Simulation summary

GaN (No. 194)
functional: GFN1-xTB (tight binding)
energy relative to the wurtzite structure: 429.7 meV/atom

InN (No. 187)
functional: r2SCAN+rVV10
energy relative to the wurtzite structure: 374.6 meV/atom

B1 BeO
functional: PBEsol
energy relative to the wurtzite structure: 425.7 meV/atom

rock-salt ZnO
functional: PBE
energy relative to the wurtzite structure: 149.5 meV/atom